Calculated properties

| compound | symmetry | system | theory | average lateral strain [%] |
|---|---|---|---|---|
| PbGe₄SiN₈ | I-4 | uniaxially strained by -0.8% along [001] | HSE06 | 0.292 |
| CuHg₂AlSe₄ | Cm | uniaxially strained by +2% along [001] | r²SCAN | -0.406 |